Computed values

wurtzite GaN (P63mc), Hg on Ga's site, in its lowest form at each charge | DFT (r2SCAN) (remark: not checked against measurements) | minimum principal component of the elastic dipole tensor, charge state -1, Fermi level at the valence band maximum (positive for expansion) 11.0 eV | median eigenvalue of Pij for q = -1 and EF = Ev (positive = lattice expansion) 11.0 eV | P1 in the -1 charge state for EF = Ev (elastic dipole principal values ordered P1 ≥ P2 ≥ P3, positive for dilatation of the crystal) 14.8 eV
HZO (Pc), complex of a C-on-O substitution and a F-on-O substitution, an ordered alloy, in its lowest form at each charge | DFT (r2SCAN) (remark: not checked against measurements) | minimum principal component of the elastic dipole tensor, charge state +1, Fermi level at the valence band maximum (positive for expansion) 3.7 eV | median eigenvalue of Pij for q = +1 and EF = Ev (positive = lattice expansion) 10.9 eV | P1 in the +1 charge state for EF = Ev (elastic dipole principal values ordered P1 ≥ P2 ≥ P3, positive for dilatation of the crystal) 15.1 eV